We ran PBEsol on HSE06 geometries on Rh at the Sn position in rutile SnO2 (charge 0, spin 1/2, about D2h symmetry, nucleus: Sn with 6 O at 2.06 to 2.07 Å, 5.87 Å from the atom with the most spin, mean of 4 alike) and found that its net spin on the atom (in its Voronoi cell) is 0.000 electrons.
We ran r2SCAN+rVV10//rev-vdW-DF2 on the reaction Rh(C2H4)2(acac)(g) + 43/6 O3(g) → Rh(s) + 7 CO2(g) + 2 CO(g) + 15/2 H2O(g) (acac: acetylacetonate) (remark: this method missed its lab check, putting depositions too far uphill) and found that its electronic reaction energy is -55.07 eV, its reaction free energy with each gas at 1 bar (200 °C) is -60.61 eV, its reaction free energy with each gas at 1 bar (300 °C) is -61.79 eV and its reaction free energy with each gas at 1 bar (400 °C) is -62.95 eV.
When Ir diffusing by the vacancy mechanism in niobium silicide (NbSi2) in P6_222 (on Nb's site, paired with a vacancy of Nb) is calculated with optB86b-vdW on r2SCAN geometries (remark: not checked against measurements), the solute-vacancy binding energy (positive if they attract) is 0.41 eV.
We ran DD-PBE0 on HSE06 geometries on Fe at the Ga position adjacent to a N self-interstitial in hexagonal GaN (charge +1, spin 5/2, about C1 symmetry, nucleus: Ga with 4 N at 1.89 to 2.09 Å, 3.48 Å from the atom with the most spin) (remark: a state with opposed spins is lower; not HSE06's ground state; the isotropic part lacks core polarization) and found that its isotropic ⁶⁹Ga hyperfine coupling a is 11.3 MHz and its axial ⁶⁹Ga hyperfine coupling b (A∥ = a + 2b) is 3.02 MHz.
We ran r2SCAN with HSE06 band edges on Bi on P's site in InAl3P4 in P-43m (an ordered alloy, with the pure elements as reservoirs) (remark: not checked against measurements) and found that its formation energy with Fermi level in mid gap is 2.01 eV and its most stable charge with Fermi level in mid gap is 0.00 e.
We ran harmonic transition-state theory on optB88-vdW//rev-vdW-DF2 on HCOOH* dissociation into HCO* and OH* on Mo(110) with 3.6 preadsorbed PF3 per nm² (1.12 nm² cell) (remark: the same calculation in rev-vdW-DF2 missed its lab check on clean surfaces' barriers) and found that its log10 of the forward rate constant in s⁻¹ (200 °C) is 11.2, its log10 of the forward rate constant in s⁻¹ (300 °C) is 11.6, its log10 of the forward rate constant in s⁻¹ (400 °C) is 11.9 and its log10 of the backward rate constant in s⁻¹ (300 °C, per site at unit coverages) is -2.9.
When Ti at the Ga position adjacent to a Ga vacancy defect in beta-Ga2O3 in C2/m (charge +1, spin 1/2, on the Ga site with 4 O at a mean 1.84 Å and the Ga site with 4 O at a mean 1.84 Å, about C2 symmetry, nucleus: Ga with 4 O at 1.82 to 1.87 Å, 3.53 Å from the atom with the most spin, mean of 2 alike) is calculated with hybrid DFT (HSE06) (remark: the ground state is unsure; may be spin-contaminated; the isotropic part lacks core polarization), the isotropic ⁶⁹Ga hyperfine coupling a is 49.6 MHz and the axial ⁶⁹Ga hyperfine coupling b (A∥ = a + 2b) is -1.19 MHz.
When the band of the Si-I stretch of I bonded to Si (mixed with the skeletal bend at SiH2 bonded to I and O; one mode per cell) at the reacting site before the step O-SiH2I* + H2O → O-SiH2(OH)* + HI (earlier: SiH2I2 binds at O-H and loses I as HI) on low-cristobalite SiO2(101) (single-silanol coverage: 4.9 nm⁻²) (1.6 nm² cell) is calculated with r2SCAN+rVV10 (remark: less sure, as it couples to atoms that were held), the share of the named motion in the band is 69 %.
When the removal of one surface atom as GeO(g) on Ge(100)-(2×1)-Cl with Cl–Ge–Ge–Cl dimers, after uptake of 18.8 O per nm² (1.28 nm² cell) is calculated with RPBE//r2SCAN+rVV10 (remark: not checked against measurements; a rebuilt layer, which a real surface needn't reach; an upper bound), the removal energy (at the easiest site found, with any ligands taken from the surface) is 1.42 eV.
We ran r2SCAN on r2SCAN+rVV10 geometries on a Cl atom (bonded to Cl, and to Ti of the surface) of intact adsorbed Cl2 on bare TiO2 anatase (101) surface (coverage 0.86 per nm²) and found that its Bader charge of Cl (ground state) is 0.00 e.
When an O atom (bonded to 1 H at 0.98 Å and 3 In at 2.19 to 2.28 Å; bonded to the added H; 3.1 Å into the amorphous In2O3 from the interface) at an In vacancy with added 3 H (charge +6; 3.0 Å into the amorphous In2O3 from the interface) in a stack of amorphous HfO2 on amorphous In2O3 is calculated with r2SCAN ΔSCF on HSE06 geometries (remark: atoms' shifts narrowly missed their lab check; one small model of the interface; includes a wider rearrangement of the stack; an unsure alignment), the core-level O 1s binding-energy shift (relative to the same atom without the defect) is 2.67 eV.
We ran hybrid DFT (HSE06) on Ta at the Hf position adjacent to a Hf vacancy defect in hafnium zirconium oxide (HfZrO4) in Pc (an ordered alloy, in its lowest form at each charge) (remark: not checked against measurements) and found that its lowest principal value of the elastic dipole (positive if it expands the crystal) (charge -3, Fermi level at the valence band top) is 0.8 eV, its middle principal value of the elastic dipole (positive if it expands the crystal) (charge -3, Fermi level at the valence band top) is 8.3 eV and its highest principal value of the elastic dipole (positive if it expands the crystal) (charge -3, Fermi level at the valence band top) is 11.3 eV.
When a Ga atom (bonded to 4 O; 3.64 Å from the defect) at an O vacancy holding two H (charge 0; as two H on metals; the missing O was bonded to 3 Ga; nearest metals Ga at 1.6 Å, Ga at 2.1 Å, Ga at 2.4 Å, In at 3.3 Å and Ga at 3.4 Å) in amorphous indium gallium oxide with an atomic In:Ga ratio of 1:1 is calculated with LAK on r2SCAN geometries (remark: such values missed their lab check; a learned potential made the glass; includes a lasting rearrangement of the glass), the quadrupole coupling C_Q of ⁷¹Ga is 16.6 MHz.
When S on N's site next to S on N's site in BN in F-43m (in its lowest form at each charge) is calculated with DFT (r2SCAN) (remark: the pair may not be bound; not checked against measurements), the relaxation volume (charge +2, Fermi level at the valence band top) is 19.2 Å³, the relaxation volume (charge +2, Fermi level at the conduction band bottom) is 20.3 Å³, the slope of the formation energy with tensile biaxial strain in the (001) plane (charge +2, Fermi level at the valence band top, minimum over orientations) is -741 meV/%, the slope of the formation energy with tensile biaxial strain in the (001) plane (charge +2, Fermi level at the valence band top, maximum over orientations) is -732 meV/%, the slope of the formation energy with tensile strain under uniaxial stress along [110] (charge +2, Fermi level at the valence band top, minimum over orientations) is -383 meV/% and the slope of the formation energy with tensile strain under uniaxial stress along [110] (charge +2, Fermi level at the valence band top, maximum over orientations) is -354 meV/%.
We ran PBEsol on r2SCAN geometries on La at the Mo position in molybdenum nitride (MoN) in Pnma (remark: not checked against measurements; the perfect host can distort, which makes this less sure) and found that its solution energy (against bulk La and bulk Mo) is 1.85 eV.
When the aqueous oxidation of the Si-Si bond of Si(BH3⁻)(SiH3)(OH)-SiH3 (a cluster model of silicon with boron) by H2O2 (3 further explicit waters, etchant at 1 mol/L, an alternative to the lowest path found, multistep oxidation) is calculated with ωB97M-V/C-PCM//B3LYP-D4 (remark: this method missed its lab check), the Gibbs energy barrier at 25 °C (largest rise from the reactants or any minimum reached first) is 130.0 kJ/mol.